Computed values

| Crystal | Space group | Case | Theory | Remark | Result |
|---|---|---|---|---|---|
| manganese nickel oxide (MnNi₅O₈) | F4̄3m | - | PBE+U | - | formation energy from the elements -1.17 eV per atom |
| NaLiTaNbO6 | R3 | - | LDA | - | lowest Γ-point phonon frequency excluding acoustic modes (imaginary reported as negative) 134.1 cm^-1 |
| cesium potassium chloride (CsKCl₂) | R3̄m | -0.5% (0001) biaxial strain | GW (G0W0 from PBE) | - | calculated electronic band gap 7.69 eV |
| hafnium titanium oxide (HfTi₃O₈) | C222 | -2% (001) biaxial strain | HSE06 | - | calculated electronic band gap 3.68 eV |
| SnGeO2 | P4/nmm | +1.5% biaxial strain in the (001) plane | r²SCAN+rVV10 | without LO-TO splitting | maximum zone-center phonon frequency (no LO-TO splitting) 541 cm^-1 |
| intermetallic V₆FePt | Pm3̄ | - | SevenNet-l3i5 (machine-learned potential) | - | bulk modulus 216 GPa |
| magnesium zinc chloride (MgZnCl₄) | P4̄m2 | - | PET-MAD-S 1.6+D3(BJ) (machine-learned potential) | - | lowest Γ-point phonon frequency excluding acoustic modes (imaginary reported as negative) 48.43 cm^-1 |
| gallium selenide (GaSe) | - | sheet | PBEsol | - | IP 5.85 eV |